DFT results

compound  symmetry  system  functional  remark  result
reaction Ru(Cp)* → Ru(cyclo[CCHCHCHCH])* + H* on Ru(10-11)  -  -  r2SCAN+rVV10//rev-vdW-DF2  this method puts whole depositions too far uphill  energy of reaction with all species adsorbed separately -0.26 eV
cubic zirconium mononitride (ZrN)  Fm3̄m  Sn at the N position  r²SCAN  -  net Bader charge of tin -1.41 e; local magnetic moment on Sn 0.0 Bohr magnetons; relaxation volume 23.3 Å^3; shortest Sn-Zr interatomic distance 2.55 Å; shortest Sn-N interatomic distance 3.30 Å
bare h-La₂O₃(0001)  -  C atom (in C3H9Si; bonded to 3 H and Si, and to La of the surface) of the adsorbed product of the step SiMe3(NMe2) → SiMe3* + NMe2*, at a coverage of 0.83/nm²  HSE06 ΔSCF on r2SCAN+rVV10 geometries  not checked against measurements; the product may have lower forms; a little less sure, as it converged slowly  shift in carbon 1s binding energy from its value for C bonded to 3 H and one Si in N,N-dimethyltrimethylsilylamine vapour -0.79 eV
reaction AsH₂(SH)(g) + e⁻ → AsH(SH)⁻(g) + H(g)  -  -  B2GP-PLYP-D3(BJ)//ωB97X-D3(BJ)  not checked against measurements  minimum energy thermochemically required for the reaction at 0 K 1.49 eV
the gas-phase ligand exchange Ga(C2H5)3 + SiH2Cl2 → Ga(C2H5)2Cl + SiH2ClCH2CH3  -  -  ωB97X-D3(BJ)  -  entropy of the singlet transition state relative to the separated reactants at 298 K and 1 bar -199.1 J/(mol K); zero-point energy correction to the activation enthalpy from separated reactants (singlet pathway) 9.0 kJ/mol
interstitial molecular H₂ in amorphous indium zinc oxide (In:Zn = 2:1)  -  E_F at the conduction band minimum, H₂ gas reservoir, average for sites adjoining voids  r²SCAN  a learned potential made the glass; not checked against measurements  formation energy (charge 0, where H2 splits as it settles) -0.18 eV; defect formation energy (DFE) for q = 0, H₂ in molecular form 0.25 eV
polar orthorhombic (Pca21) HfO2 with Sn on 3.12% of the cation sites and uncompensated vacancies on 3.12% of the O sites  -  stress-free, one quasi-random Hf31SnO62 cell  r2SCAN+rVV10  -  mean net Bader charge of Sn 0.47 e; mean net Bader charge of Hf 2.72 e; mean net Bader charge of O -1.37 e
individual Ag adatom on the bare Ta-terminated (0001) face of θ-phase TaN  -  -  transition-state theory on r2SCAN+rVV10 with rev-vdW-DF2's prefactor  this method missed its lab check on barriers; the slab's magnetism may be an artefact; only a scale, as the barrier is under 3 kT  hopping rate per path in the easiest direction at 400 °C 1e+11 s⁻¹
breaking of the Si-O bond in a cluster model of SiO₂, Si(OSiH₃)F₂-OSiH₃, on reaction with HF in the aqueous phase  -  extra explicit waters: 2, etchant: 1 M, mechanism: associative  ωB97M-V/SMD//B3LYP-D4  this method missed its lab check; in ωB97M-V/SMD it lies below a neighboring minimum, so is no barrier from that side  free energy of the hydrogen-transfer transition state TS2 with respect to the isolated reactants at 25 °C 33.6 kJ/mol; G_rel of the 3rd TS (Si-O bond-breaking step, T = 25 °C, zero at isolated reactants) 38.7 kJ/mol
reaction MoH2(EtCp)2* → MoH2(cyclo[C(CH2CH2)CHCHCHCH])(EtCp)* + H* on Mo(110)  -  -  rev-vdW-DF2  this method missed its lab check; it probably has a faster way to split  activation barrier relative to the adsorbed reactant 0.70 eV; E_TS − E(gas-phase reactant) -4.07 eV
amorphous InGaZnO4  -  Zn atom (bonded to 5 O; 3.39 Å from the defect) at interstitial H (charge -1; as H on metal; nearest metals In at 1.9 Å, Ga at 2.0 Å, Zn at 2.6 Å, Ga at 3.1 Å and Zn at 3.4 Å)  HSE06 on r2SCAN geometries  such values missed their lab check; a learned potential made the glass; usually not the lowest form at this charge  electric quadrupole interaction constant C_Q(⁶⁷Zn) 20.2 MHz
gas-phase reaction Ru(iPr-fmd)2 → Ru(iPr-fmd) + iPr-fmd  -  iPr-fmd: N,N'-diisopropylformamidinato  ωB97M-V//PBE0-D3(BJ)  not checked against measurements; a ground state's spin is unsure  reaction enthalpy for bond cleavage at 298 K 427.4 kJ/mol; reaction Gibbs energy, Δ_rG, at T = 298 K and p = 1 bar 355 kJ/mol; reaction Gibbs energy, Δ_rG, at T = 500 K and p = 1 bar 305 kJ/mol; reaction Gibbs energy, Δ_rG, at T = 700 K and p = 1 bar 257 kJ/mol
amorphous Si₃N₄ with surface densities of 4.3 NH₂ and 4.3 NH per nm²  -  reaction N-H* + Ru(EtCp)2 → N-Ru(EtCp)* + EtCpH (Ru(EtCp)2 = bis(ethylcyclopentadienyl)ruthenium) at a full inhibitor layer of acetic acid (bound by AcOH + NH2* → C2H3O2* + NH3; 4.3 per nm²), less one molecule per cell,, 1.16 nm² slab cell, gas phase at 10 Pa  transition-state theory on HSE06-D3(BJ)//r2SCAN+rVV10  not checked against measurements; a spectator ligand has slipped on or left its metal; an unconfirmed saddle; its edge-sharing tetrahedra may be unusually reactive; one patch of a glass that a learned potential made; the slab has a lower form; with estimated vibrations  E_a(from adsorbed state, 250 °C) in the Arrhenius rate law 3.33 eV; log10 of the rate constant from the adsorbed state in s⁻¹ at 250 °C -19.1; log10(k_rev/s⁻¹) at 250 °C 4.9; log10 of the fraction of impinging molecules that react at 250 °C -29.1
alpha-aluminium oxide  R3̄c  Nb at the Al position, defect conc. 1E20/cm3, q = -1, 3 unpaired e⁻, excl. free-carrier scattering  r2SCAN + T-matrix and Boltzmann transport  this method missed its lab check on dopants that give free carriers; the defect's scattering is probably a little low; leaves out scattering by the defect's spin or reorientation  mean phonon-defect scattering rate τ⁻¹ at 2 THz from the force-constant perturbation V_K alone 0.82 ns⁻¹; mean phonon-defect scattering rate τ⁻¹ at 3 THz from the force-constant perturbation V_K alone 4.4 ns⁻¹; mean phonon-defect scattering rate τ⁻¹ at 4 THz from the force-constant perturbation V_K alone 15 ns⁻¹; mean phonon-defect scattering rate τ⁻¹ at 6 THz from the force-constant perturbation V_K alone 87 ns⁻¹; mean phonon-defect scattering rate τ⁻¹ at 8 THz from the force-constant perturbation V_K alone 120 ns⁻¹; mean phonon-defect scattering rate τ⁻¹ at 12 THz from the force-constant perturbation V_K alone 160 ns⁻¹
amorphous oxide with a metal composition of In:Ga:Zn = 1:2:1  -  In atom (bonded to 6 O at 2.08 to 2.37 Å), melt-quench model no. 1, without defects  r2SCAN with semicore states  such values missed their lab check, which had only other elements; a learned potential made the glass  ¹¹⁵In quadrupole coupling C_Q (eQV_zz/h) 254 MHz
α-quartz silicon dioxide  -  pair made of Ge at the Si position and Mg at the Si position, defect charge of -2  r²SCAN  such values missed their lab check  O 1s XPS binding energy shift from the pristine host (initial-state approximation, one atom 0.9 Å away from the defect center) -3.36 eV; initial-state O 1s BE shift vs. pristine bulk (one atom at 2.4 Å from the defect center, lower-valued of 2 distinct environments there) -3.92 eV; initial-state chemical shift of the oxygen 1s binding energy, referenced to the perfect lattice, for the atom with the higher value of 2 distinct kinds lying 2.4 Å from the centre of the defect -1.68 eV; initial-state O 1s BE shift vs. pristine bulk (one atom at 2.8 Å from the defect center, lower-valued of 2 distinct environments there) -3.95 eV; initial-state chemical shift of the oxygen 1s binding energy, referenced to the perfect lattice, for the atom with the higher value of 2 distinct kinds lying 2.8 Å from the centre of the defect -1.64 eV; initial-state O 1s BE shift vs. pristine bulk (one atom at 3.1 Å from the defect center, lower-valued of 2 distinct environments there) -3.91 eV
reaction [Hf(OH)₄(H₂O)₂] + C₂H₄O₂ ⇌ [Hf(C₂H₃O₂)(OH)₃(H₂O)₂] + H₂O in aqueous solution  -  ligand, in any protonation state: acetate  LC-ωPBE-D3(BJ)/SMD//B3LYP-D4 with no outer waters  not checked against measurements, and ωB97M-V/SMD's mean absolute error on binding constants is 8.1 log units  logarithmic equilibrium constant log K at 25 °C 5.8
gas-phase ligand-exchange reaction SiH₂I₂ + SiH₂Cl₂ → SiHClI₂ + SiH₃Cl  -  -  PBE0-D3(BJ)//ωB97X-D3(BJ)  not checked against measurements  enthalpy change of the reaction at 298 K 5.7 kJ/mol
Ta_Al at the (101)[010] symmetric tilt grain boundary in θ-CuAl₂  -  solute coverage of one atom per 0.92 nm²  r²SCAN  not checked against measurements; a lower structure of the clean boundary exists  solute segregation energy to the energetically preferred site from a substitutional site in bulk CuAl₂ (negative if bound) -0.14 eV
beta-gallia  C2/m  Ge at the Ga position, tetrahedral Ga position, defect charge +1, defect conc. 1E20/cm³, carrier–phonon scattering omitted, directional avg.  r2SCAN + T-matrix and Boltzmann transport  this method missed its lab check on dopants that give free carriers; the defect's scattering is probably a little low  k_L (T = 300 K, boundary scattering length 20 nm) 5.95 W m-1 K-1; k_L (T = 300 K, boundary scattering length 100 nm) 9.82 W m-1 K-1; k_L (T = 300 K, boundary scattering length 1000 nm) 15.0 W m-1 K-1
gaseous MoOF3  -  10 Pa partial pressure, N₂ buffer gas at 100 Pa  unimolecular rate theory on ωB97M-V//PBE0-D3(BJ)  this method missed its lab check on main-group rates  log10 of an upper bound on the total one-step unimolecular decomposition rate in s⁻¹ at 100 °C -46.2; log10 of an upper bound on the total one-step unimolecular decomposition rate in s⁻¹ at 200 °C -33.0; log10 of an upper bound on the total one-step unimolecular decomposition rate in s⁻¹ at 300 °C -24.5; log10 of an upper bound on the total one-step unimolecular decomposition rate in s⁻¹ at 400 °C -18.7
ScPtGe  Pnma  r2SCAN structure, axes b < a < c  PBEsol  -  product of bulk resistivity and electron mean free path for current along a, with constant mean free path 19.1 ×10⁻¹⁶ Ω m²; ρ₀λ product along b (constant mean free path approximation) 11.7 ×10⁻¹⁶ Ω m²; c-axis ρ₀λ figure of merit in the constant-mean-free-path approximation 27.6 ×10⁻¹⁶ Ω m²; product of bulk resistivity and electron mean free path ρ_0λ (constant λ, conductivity averaged over directions) 17.3 ×10⁻¹⁶ Ω m²
In-Zn-O in the amorphous phase (In:Zn at. ratio 1:5)  -  interstitial H (charge 0; as H on metal; nearest metals Zn at 1.7 Å, Zn at 1.7 Å, Zn at 2.4 Å, Zn at 2.7 Å and Zn at 2.8 Å)  HSE06 on r2SCAN geometries  not checked against measurements; a learned potential made the glass; this form is never the stable one in HSE06  RMS field spread σ_B of the whole In, Ga and H EPR hyperfine pattern about its center of gravity 12.4 mT; standard deviation of the full EPR spectrum due to In, Ga and H hyperfine splittings excluding the largest-contributing nucleus 1.1 mT; spin participation ratio (as a fraction of a cell of about 150 atoms) 0.055
diamond cubic silicon  -  Hf interstitial defect, charge 0, spin 1, about C3v symmetry, nucleus: Si with 4 Si at 2.31 to 2.36 Å, 4.83 Å from the atom with the most spin, mean of 3 alike  r2SCAN on HSE06 geometries  the ground state is unsure; sensitive to the k-mesh  net spin within the atom's Voronoi cell 0.012 electrons
metal-ferroelectric-metal stack of (001)-oriented P4mm PbTiO₃ and Pd(001) electrodes at zero bias  -  17 cation planes thick, ending in TiO2, fcc Pd strained to fit the film, abrupt single-domain model, planes counted from the interface that the polarization points away from  r2SCAN+rVV10  not checked against measurements  LDOS at E_F (cation plane 1) 0.066 per eV per cation; LDOS at E_F (cation plane 2) 0.0049 per eV per cation; LDOS at E_F (cation plane 3) 0.0023 per eV per cation; LDOS at E_F (cation plane 4) 0.00019 per eV per cation; LDOS at E_F (cation plane 5) 7.5e-05 per eV per cation; LDOS at E_F (cation plane 6) 9.6e-06 per eV per cation
strontium- and titanium-codoped wurtzite AlN, with 25% and 25% of cation sites occupied, respectively  -  zero external stress, random alloy modelled by one Al₂₄Sr₁₂Ti₁₂N₄₈ SQS, no domain walls  LDA  the same calculation in r2SCAN+rVV10 missed its lab check  piezoelectric charge coefficient (d33) 17.2 pm/V; piezoelectric charge coefficient (d31) -5.7 pm/V; piezoelectric charge coefficient (d15) -4.7 pm/V; thin-film piezoelectric coefficient d33,f along c, substrate-clamped 10.87 pm/V
clean (110) surface of tungsten  -  reaction HfCl4 → HfCl3* + Cl* at a full inhibitor layer of butyl(dimethylamino)dimethylsilane (bound by SiMe2(nBu)(NMe2) → SiC8H20N* + ½ H2; 2.0 per nm²), less one molecule per cell,, 1.48 nm² supercell  optB88-vdW//r2SCAN+rVV10  not checked against measurements; the top may be a constrained point on the way into the layer  apparent barrier (transition state vs. separated reactants) -0.59 eV; inhibitor-induced shift in transition-state energy (inhibited minus uninhibited surface, each at its best site) 1.85 eV
AlMe2Cl adsorbed on bare Ti(0001)  -  coverage 0.84 per nm², intact  vdW-DF2  the same calculation in r2SCAN+rVV10 missed its lab check; at best metastable, as a reacted form is lower in r2SCAN+rVV10  adsorption energy relative to ½ [AlMe2Cl]2 -0.38 eV
H loss from SiHN(C(CH₃)(NCH₃))(CH₃)* to give SiN(C(CH₃)(NCH₃))(CH₃)* + H* on the Ni(111) facet  -  -  rev-vdW-DF2  this method missed its lab check  activation barrier relative to the adsorbed reactant 0.37 eV
gas-phase reaction WO2Cl2 → WOCl2 + O  -  -  a collision-limit estimate on r2SCAN-D4//PBE0-D3(BJ) with Lindemann falloff  not checked against measurements; a ground state's spin is unsure  log10 of the upper-bound first-order rate constant (s⁻¹) at 300 °C under 100 Pa of N₂ -46.0
the reaction SiHCl2* → SiHCl* + Cl* on Si-terminated CoSi2(111)  -  -  rev-vdW-DF2  this method missed its lab check  activation barrier relative to the adsorbed reactant 0.22 eV
removal of one bromine atom from an isolated GaBr₃ molecule to leave GaBr₂  -  -  r2SCAN-D4//ωB97X-D3(BJ)  not checked against measurements  BDE(0 K) 3.47 eV